crystal, system, method, remark, segregation energy from the same sort of site in bulk RuAl (negative if bound) at the most stable site [eV]
"silicon incorporated on ruthenium sites at the Σ9 symmetric tilt GB (plane (221), rotation axis [1-10]) in CsCl-type RuAl", areal solute density 1.25 atoms/nm², PBEsol, not checked against measurements, -1.51